Computed values

HSE predicts that neutral H at an interstitial site (H(i)) in intermetallic Zr7In in Fm-3m (32-site supercell) has a density of states within about 0.4 eV of the Fermi energy of 1.006 states/eV per atom.

GGA-PBEsol predicts that a neutral Sc vacancy in ScHfZr6 in Amm2 (32-atom cell) has a density of states within about 0.4 eV of the Fermi energy of 1.085 states/eV per atom.

WC gives neutral C at an interstitial site (C(i)) in intermetallic CaY3Ag4 in P4/mmm (32-site supercell) a density of states within about 0.4 eV of the Fermi energy of 0.690 states/eV per atom.

r²SCAN predicts that P replacing As (PAs) in copper tin arsenide Cu5SnAs in P4/mmm (site fraction 1/4) has a density of states within about 0.4 eV of the Fermi energy of 0.258 states/eV per atom.

HSE gives a neutral Zn vacancy (VZn) (next to 12 Zn) in intermetallic Zn7Al in C2/m (32-site supercell) a density of states within about 0.4 eV of the Fermi energy of 0.280 states/eV per atom.

GGA-PBEsol predicts that Cd replacing Ga (Cd(Ga)) in intermetallic VRh3Ga2 in P4/mmm (site fraction 1/8) has a density of states within about 0.4 eV of the Fermi energy of 0.617 states/eV per atom.

GGA-PBEsol gives Zn replacing Al (ZnAl) (next to 12 Al) in intermetallic NiAl7 in Fm-3m (site fraction 1/28) a density of states within about 0.4 eV of the Fermi energy of 0.440 states/eV per atom.

HSE12 gives Bi replacing Sb (BiSb) (site 2 of 2) in AuSb4Te7 in P-3m1 (site fraction 1/12) a density of states within about 0.4 eV of the Fermi energy of 0.246 states/eV per atom.

mBEEF predicts that Cu substituting for Ni in Ti2NiB2 in P4/mbm (1 in 8) has a density of states within about 0.4 eV of the Fermi energy of 0.571 states/eV per atom.

r²SCAN gives the hafnium chromium nitride Hf2CrN3 in Immm a density of states within about 0.4 eV of the Fermi energy of 0.290 states/eV per atom, a near-EF spin polarization of 1.56 % and a largest single-site spin moment (m_max) of 2.841 Bohr magnetons.

DFT-LDA predicts that intermetallic MoAl4 in Cm has a density of states within about 0.4 eV of the Fermi energy of 0.374 states/eV per atom.

GGA-PBEsol predicts that intermetallic TaNi in P4/nmm has a density of states within about 0.4 eV of the Fermi energy of 0.549 states/eV per atom, a G_Hill of 87.24 GPa, an aggregate Young's modulus Y (VRH) of 232.4 GPa, a C11 of 298.2 GPa, a C12 of 205.3 GPa and a C13 of 181.3 GPa.

HSEsol predicts that VIr3 in Pm-3m has a density of states within about 0.4 eV of the Fermi energy of 0.355 states/eV per atom.

r²SCAN predicts that a neutral V vacancy in HfZrV4 in F-43m (24-atom cell) has a density of states within about 0.4 eV of the Fermi energy of 1.712 states/eV per atom.

HSEsol gives Nb replacing Ti (NbTi) (3-fold site) in Ti3C2Si in P6_3/mmc (site fraction 1/24) a density of states within about 0.4 eV of the Fermi energy of 0.252 states/eV per atom.

GGA-PBEsol gives intermetallic Ta3Ag in Pm-3n a density of states within about 0.4 eV of the Fermi energy of 1.143 states/eV per atom.

r2SCAN-L predicts that RhAgCu5Al in Pmm2 has a density of states within about 0.4 eV of the Fermi energy of 0.453 states/eV per atom.

DFT-LDA predicts that a neutral C vacancy (VC) (next to 5 Nb and 1 Ta) in titanium niobium tantalum carbide TiNb4TaC6 in P1 (36-site supercell) has a density of states within about 0.4 eV of the Fermi energy of 0.343 states/eV per atom.

HSE predicts that intermetallic ScIrAu2 in P4/mmm has a density of states within about 0.4 eV of the Fermi energy of 0.143 states/eV per atom.

r2SCAN+SOC predicts that Te replacing Se (TeSe) in Sc4Sb3Se in Pmm2 (site fraction 1/4) has a density of states within about 0.4 eV of the Fermi energy of 0.377 states/eV per atom.

r²SCAN predicts that intermetallic Ca2Pt2Ga in P-1 has a density of states within about 0.4 eV of the Fermi energy of 0.327 states/eV per atom.

AM05 gives Ga replacing B (GaB) (site 1 of 3) in barium yttrium boride BaYB12 in P4/mmm (site fraction 1/24) a density of states within about 0.4 eV of the Fermi energy of 0.076 states/eV per atom.

GGA-PBEsol gives a neutral Cd vacancy (VCd) in intermetallic Ca5Cu2Cd in I4/mcm (32-site supercell) a density of states within about 0.4 eV of the Fermi energy of 0.742 states/eV per atom.

r2SCAN+SOC predicts that a neutral Rh-on-Ti antisite (next to 8 Ti) in Ti5Rh3 in Im-3m (32-atom cell) has a density of states within about 0.4 eV of the Fermi energy of 0.971 states/eV per atom.

TM gives TaAsSe in Immm a density of states within about 0.4 eV of the Fermi energy of 0.504 states/eV per atom.

GGA-PBEsol gives a neutral Ta vacancy (VTa) in potassium barium tantalum oxide KBaTa2O6 in Fm-3m (30-site supercell) a density of states within about 0.4 eV of the Fermi energy of 0.487 states/eV per atom.

TM gives a neutral La vacancy (next to 3 As and 3 Sb) in La6Sb3As2Te in C2/m (36-atom cell) a density of states within about 0.4 eV of the Fermi energy of 0.256 states/eV per atom.

HSE gives intermetallic Mo3Rh in Pm-3n a density of states within about 0.4 eV of the Fermi energy of 0.878 states/eV per atom.

r2SCAN+rVV10+SOC gives a neutral Pd vacancy (site 2 of 2) in Pd3AuTe8 in C2/m (36-atom cell) a density of states within about 0.4 eV of the Fermi energy of 0.495 states/eV per atom.

HSE gives the strontium magnesium palladium antimonide Sr2MgPd4Sb3 in P-4m2 a density of states within about 0.4 eV of the Fermi energy of 0.328 states/eV per atom.

GGA-PBEsol predicts that Pd8AuSn2 in Immm has a density of states within about 0.4 eV of the Fermi energy of 0.464 states/eV per atom.

HSE predicts that intermetallic NbRh in Pmma has a density of states within about 0.4 eV of the Fermi energy of 0.694 states/eV per atom.